With RPBE, we obtain for an O vacancy near the interface of the (001) face of monoclinic HfO₂ on amorphous SiO₂ (0.8 Å into the monoclinic HfO2 from interface 2, total charge 0, reaction: among the atoms of the O vacancy + H2, a step that forms Hf-H) (remark: one path at one site in one model; not checked against measurements) an energy of the final state relative to the neutral site alone and H2 in the gas of -1.36 eV.